crystal, symmetry, case, theory, remark, result
C2N2Te3, Pnma, at 2 GPa, r2SCAN+rVV10, doubtful, directionally averaged hole effective mass (harmonic mean) 1.034 m0
C5FeO5, C2/c, at 2 GPa, r2SCAN+rVV10, doubtful, directionally averaged hole effective mass (harmonic mean) 5.279 m0
C3H5N3O8, Cmc21, -1.5% biaxial strain in the (001) plane, LDA, doubtful, directionally averaged hole effective mass (harmonic mean) 5.834 m0
monoclinic AlNbO4, -, -0.75% uniaxial strain along [010], PBEsol, -, "directionally averaged hole effective mass (harmonic mean) 2.813 m0; energy relative to the unstrained structure 0.579 meV per atom; uniaxial stress (+ tensile, − compressive) -2.088 GPa"
Ga2InAs3, Cmc21, -, r2SCAN, -, directionally averaged hole effective mass (harmonic mean) 0.093 m0
KSnH, P21/m, -, PBEsol, -, directionally averaged hole effective mass (harmonic mean) 0.327 m0; arithmetic mean of the Voigt and Reuss shear moduli 9.85 GPa; polycrystalline Young's modulus (Hill) 24.47 GPa; Poisson's ratio (Voigt–Reuss–Hill average) 0.242; polycrystalline longitudinal sound velocity 2.958 km s⁻¹
Cd3HgTe4, Pmm2, -, mTASK, -, directionally averaged hole effective mass (harmonic mean) 0.206 m0
ordered Tl2CSe0.5S2.5, C2, -, PBEsol, -, directionally averaged hole effective mass (harmonic mean) 1.171 m0
ordered K0.5Na0.5NbO3, Cm, -, r2SCAN, doubtful, directionally averaged hole effective mass (harmonic mean) 1.545 m0
HfPtS3Te, P3m1, -, r2SCAN+rVV10, -, directionally averaged hole effective mass (harmonic mean) 1.595 m0
SrBi2S4, R-3m, -, LDA (VWN), -, directionally averaged hole effective mass (harmonic mean) 0.910 m0
MgZnSi2O6, P3m1, -, r2SCAN, -, directionally averaged hole effective mass (harmonic mean) 1.748 m0; median ħω of optical transitions 11.15 eV
Ag2CdSiS2Se2, C2, -, PBEsol, -, directionally averaged hole effective mass (harmonic mean) 0.992 m0; arithmetic mean of the Voigt and Reuss shear moduli 16.61 GPa; polycrystalline Young's modulus (Hill) 45.60 GPa; median ħω of optical transitions 4.611 eV; Poisson's ratio (Voigt–Reuss–Hill average) 0.373
ScAl6GaAs8, P3m1, -, r2SCAN, -, directionally averaged hole effective mass (harmonic mean) 0.323 m0
Ba2CdH6, I4/mmm, -, LDA (VWN), doubtful, directionally averaged hole effective mass (harmonic mean) 0.257 m0
C7H8O2Te, P-1, -, HSE06+D3, doubtful, directionally averaged hole effective mass (harmonic mean) 2.354 m0